Formula & Symmetry & Case & Functional & Remark & Result & measured \\
\hline
tetragonal Ca$_{4}$SiO$_{2}$ & P4mm, No. 99 & - & DFT-r2SCAN & the magnetic order is undecided & net magnetization 0.02 μB per atom & - \\
orthorhombic Pd$_{3}$Ge$_{2}$O$_{5}$ & Cmmm, No. 65 & - & DFT-r2SCAN & - & formation energy per atom -0.96 eV per atom & - \\
CoPd2ZrO6 & Imma & - & r2SCAN+U & - & mass density 6.43 g/cc; formation energy ΔE$_{cp}$ relative to the most competing phases 175 meV/atom; density of states at the Fermi energy 0.24 per eV per atom & - \\
YC & C2/m & - & r2SCAN+rVV10 & - & formation energy per atom -0.45 eV per atom & - \\
rhombohedral Cr$_{2}$ReC & R$\bar{3}$m, No. 166 & spin-unpolarized & DFT-r2SCAN & - & rigidity modulus 151 GPa; elastic modulus 393 GPa & - \\
rhombohedral Cs$_{3}$Cu$_{2}$Br$_{9}$ & R$\bar{3}$c, No. 167 & - & DFT-r2SCAN & - & compression modulus 11 GPa & - \\
tetradymite (Bi$_{2}$Te$_{2}$S) & R$\bar{3}$m, No. 166 & spin-unpolarized & r2SCAN+rVV10 & - & mass density 7.34 g/cc; atomization energy per atom 2.98 eV per atom & Bi2Te2S (tetradymite, R-3m): density 7.3 g/cm³ \\
orthorhombic SrNi$_{5}$ & Pnma, No. 62 & (101) facet & DFT-r2SCAN & - & surface energy 1.25 J/m^2 & - \\